Formula; Symmetry; Theory; Remark; Result; observed
orthorhombic YGe(001)/cubic C(110) contact, coincidence cell 3; -; r²SCAN+rVV10 with HSE06 band edges; this method failed a lab check: a barrier's change between two metals on one substrate; "Schottky barrier Φ_n 4.19 eV; Schottky barrier Φ_p 1.12 eV"; -
hexagonal Co(0001)/cubic GaP(111)A interface, coincidence cell 2; -; r²SCAN+rVV10; -; "minimum interfacial distance 2.26 Å; interfacial dipole shift 0.451 eV"; -
Cu2Mg9S10; P-3m1; PBEsol; -; magnetization M 0.00 Bohr magnetons per atom; -
monolayer MoS2 stacked on monolayer PtS2; -; r²SCAN+rVV10 with HSE06 band edges; -; band offset CBM(top layer) − CBM(bottom layer) 0.0985 eV; -
epsilon-tantalum nitride; P-62m, No. 189; r2SCAN; -; formation energy per atom -1.36 eV atom⁻¹; TaN (phase not stated): formation enthalpy = -58.2 kcal/mol (298 K)
sulvanite-type Cu3VSe4(100)/cubic BeSe(100) stack; -; r²SCAN+rVV10 with HSE06 band edges; -; "band offset VBM(film) − VBM(substrate) -0.287 eV; band offset CBM(film) − CBM(substrate) -1.93 eV"; -
InSeS; P2_1/c, No. 14; HSE06; -; "calculated direct gap E_g^dir 2.41 eV; calculated band gap including spin-orbit coupling 2.08 eV"; -
trigonal MgO2H2(0001)/cubic CdTe(111)A stack, coincidence cell 3; -; r²SCAN+rVV10 with HSE06 band edges; -; "band offset VBM(film) − VBM(substrate) -1.01 eV; band offset CBM(film) − CBM(substrate) 4.24 eV"; -
body-centered tetragonal In(110)/rock-salt NaI(100) contact; -; r²SCAN+rVV10 with HSE06 band edges; this method failed a lab check: a barrier's change between two metals on one substrate; "Schottky barrier Φ_n 2.11 eV; Schottky barrier Φ_p 2.35 eV"; -
P63mc MgTe(10-10) on Fm-3m Mg2Ge(111); -; r²SCAN+rVV10; -; "interface separation energy 0.795 J/m2; minimum interfacial distance 2.71 Å; interfacial dipole shift 1.22 eV"; -
Fm-3m NaCl(100) on P4mm BaTiO3(100), fit 2; -; r²SCAN+rVV10; -; "interface separation energy 0.410 J/m2; minimum interfacial distance 2.48 Å; interfacial dipole shift -0.314 eV"; -
hexagonal GaN(10-10)/rhombohedral Ga2O3(01-12) interface, coincidence cell 3; -; r²SCAN+rVV10; -; "interface separation energy 1.36 J/m2; minimum interfacial distance 1.91 Å; interfacial dipole shift -0.0249 eV"; -